First-principles data

r2SCAN run on a-InGaZnO (In:Ga:Zn = 4:2:3), O atom (bonded to 2 In and 1 Zn at 1.80 to 2.14 Å), defect-free, quenched sample 1 (remark: such values missed their lab check; a learned potential made the glass) finished: ¹⁷O C_Q = 5.70 MHz, EFG asymmetry parameter η = 0.49
r2SCAN on HSE06 geometries run on ZnO, substitutional Si impurity at the Zn site paired with a missing Zn atom, charge +1, spin 1/2, about C1 symmetry, nucleus: Si with 4 O at 1.62 to 1.67 Å, part of the defect, 5.28 Å from the atom with the most spin (remark: the isotropic part lacks core polarization) finished: isotropic part of the ²⁹Si hyperfine tensor = 0.16 MHz, A_dip(²⁹Si) (A∥ = A_iso + 2A_dip) = -0.07 MHz
rev-vdW-DF2//r2SCAN+rVV10 run on clean Si(001)-2×1, reaction Al (second layer) + Si (top layer) → Al (top layer) + Si (second layer) (direct exchange between the top two layers; the two bonded atoms swap places directly, with no adatom or vacancy to help), 2.36 nm² cell (remark: not checked against measurements) finished: reaction energy (negative = exothermic) = -0.38 eV, reaction energy for forming the product at the most favorable site found = -0.51 eV
ωB97X-D3(BJ) run on gaseous Zr(OtBu)3⁻, singlet, anion of: tris(tert-butoxo)zirconium finished: r(Zr-O) (center to ligand) = 1.962 Å, smallest O–Zr–O bond angle = 119 degrees, ∠(O–Zr–O)_max = 120 degrees
ωB97M-V//ωB97X-D3(BJ) run on gaseous ZrCl4, name: zirconium tetrachloride (remark: not checked against measurements) finished: adiabatic ionization energy = 11.30 eV, EA (vertical) = 1.10 eV, adiabatic electron affinity = 1.69 eV, anion VDE = 2.31 eV
one-shot HSE06 on r2SCAN+rVV10 orbitals and geometries run on a free-standing (011) film of 4 cation layers cut from polar orthorhombic (Pca21) ZrO2, polar axis c, bare, faces named by its polarization as cut (remark: not checked against measurements) finished: parent-crystal ΔE vs. bulk monoclinic (P21/c) = 62.4 meV per cation
B3LYP-D4/C-PCM run on solution-phase oxidation by HO₂⁻ of the Si–Sn linkage in SiF₃–SnH₃ (a cluster mimicking SiGeSn, with water as solvent), 3 further explicit waters, etchant at 1 mol/L, multistep oxidation (remark: this method missed its lab check; B3LYP-D4 and ωB97M-V disagree, so the saddle may be misplaced) finished: increase in Gibbs energy at 25 °C across the pair of points setting the barrier in ωB97M-V = 13.1 kJ/mol
r2SCAN run on extra Ru atom in OSG (SiCOH) with a CH3:Si ratio of 1:3, charge 0, mean over cells' lowest sites (remark: this method missed its lab check; the glass is a bond-switching model) finished: distance between Ru and the closest atom = 1.72 Å
r2SCAN run on amorphous InGaZnO4 of low density (4.75 g/cm³), O atom (bonded to 1 In, 1 Ga and 1 Zn; 1.59 Å from the defect) at interstitial H (charge -1; as a hydroxyl; nearest metals Ga at 2.4 Å, Zn at 2.7 Å, In at 2.7 Å, In at 2.9 Å and Ga at 2.9 Å) (remark: not checked against measurements; a learned potential made the glass; it may ionize in a larger cell; metals trap two of the electrons, and in HSE06 such forms are almost never as stable as charge +1; without the cell's charged background, about 0.2 eV higher per unit of positive charge; with the core hole its sign may differ) finished: initial-state O 1s core-level shift (CLS) from the mean O binding energy in the defect-free film = -0.33 eV, initial-state O 1s core-level binding energy shift relative to the same atom in the defect-free structure = -0.58 eV
ωB97M-V//ωB97X-D3(BJ) run on the gas-phase dissociative electron attachment e⁻ + SiMe3(NEtMe) → SiMe3⁻ + NEtMe (remark: not checked against measurements) finished: minimum energy thermochemically required for the reaction at 0 K = 3.18 eV
PBEsol run on cubic Mo (space group Im-3m), kink in a ledge lying along [1-11] on the (110) surface plane, unreconstructed, from the vicinal (13 11 -4) surface with kinks 9.0 Å apart and terraces 9.2 Å wide, mean over the Mo atoms with 10 neighbours within 3.25 Å finished: outward displacement from the bulk position normal to the vicinal surface = -0.10 Å, average relative bond-length change Δd/d_bulk = -1.5 %, centroid of the occupied d-projected DOS with respect to E_F = -2.35 eV
r2SCAN+rVV10 run on Ru(0001), with a quarter layer of O in hcp hollows (2×2), surface O atom (bonded to Ru, and to B of the adsorbate; 0.9 Å above the adsorbate-free surface's top heavy atom) beside reacted BCl3 (split into BCl2 (on O and Ru) and Cl (on Ru)), coverage 0.99 per nm² (remark: other products may be lower) finished: d(O–Ru) = 2.04 Å, distance from surface O to the bonded B atom of the adsorbate = 1.29 Å